Computed values

compound	symmetry	system	functional	remark	result
tetragonal In₂GaN₃	P-4m2	neutral N vacancy (site 1 of 3), 48-atom cell, from the pure elements	r2SCAN+D4	-	formation energy E_f 2.5 eV
BaLaCuS2Se	Cmcm	-	r²SCAN	-	lattice parameter a 4.190 Å; lattice parameter b 13.78 Å; unit cell dimension c 11.13 Å
orthorhombic AgNbSe₃ (100) surface	Cmcm	5.2 Å film	r²SCAN	-	workfunction 5.5 eV
monoclinic Si₈CGe₇	Cm	neutral Si vacancy (site 5 of 6), 32-atom cell, from the pure elements	HSE	doubtful: it includes the strain energy of another functional's geometry	formation energy E_f 2.5 eV
In4Al2N5As	Cm	neutral N vacancy (next to 1 Al), 36-atom cell	r²SCAN	-	electronic density of states near the Fermi level (within about 0.4 eV) 0.134 states/eV per atom
rhombohedral MgSc₂MnO₆ (11-20) surface	R-3	10.5 Å film	LDA	-	highest spin magnetic moment among all atomic sites 2.862 μB
CrGaSe3	P21/m	-	HSE	-	hole effective mass m_h* harmonically averaged over directions 0.487 m₀; highest spin magnetic moment among all atomic sites 3.144 μB
Sc2CoAs	Amm2	(010) surface, 10.7 Å film	r²SCAN	-	net magnetic moment μ 0.1 μB/atom
HfV2MoO10	Pmn21	Sn substituting for V (site 2 of 2), 1 in 4	r²SCAN	-	total spin moment per cell 1 μB; highest spin magnetic moment among all atomic sites 0.597 μB
tetragonal ZrAgSn₂	P4/mmm	-	LDA	-	electronic density of states near the Fermi level (within about 0.4 eV) 0.532 states/eV per atom
monoclinic PdNiSb₄	P2₁/c	-	r²SCAN	-	E_form -0.2 eV atom⁻¹
rhombohedral ordered Cd₀.₈Zn₀.₂Se	R3m	-	r2SCAN+D3(BJ)	-	electron effective mass m* 0.10 m₀